{"compound": "TiTaO4", "space_group": "P2/c", "method": "DFT-PBEsol", "remark": "without LO-TO splitting", "highest zone-center phonon frequency [cm⁻¹]": 729}